{"compound": "a-HfO₂ with OH coverage of 6.7 nm⁻²", "system": "surface Hf atom (bonded to 6 O, and to O of the adsorbate; 3.0 Å below the adsorbate-free surface's top heavy atom) beside the adsorbed product of the step O-H* + MoO2Cl2 → O-MoO2Cl* + HCl, adsorbed at an areal density of 0.84/nm²", "method": "r2SCAN+rVV10", "remark": "one small patch, and a learned potential made the glass; the product may have lower forms", "smallest bonded Hf–O distance [Å]": 2.05, "largest bonded Hf–O distance [Å]": 2.22, "Hf–O(ads) bond length [Å]": 2.15}